First-principles data

crystal & system & theory & remark & Bader charge of the reacting Br atom at the transition state [e] \\
\hline
Ru(0001) with 1.0 Br per nm² on its terrace & etch step *Ru + *Br → RuBr(g) (the Ru is an adatom, and takes Br from the terrace), 1.01 nm² cell & r2SCAN+rVV10 & a structure isn't fully relaxed & -0.44 \\
Co(0001) with 4.8 Br/nm² on the terrace & etch step *CoBr + *Br → CoBr2(g) (the Co is an adatom, and takes Br from the terrace), 0.84 nm^2 surface supercell & r2SCAN+rVV10 & - & -0.43 \\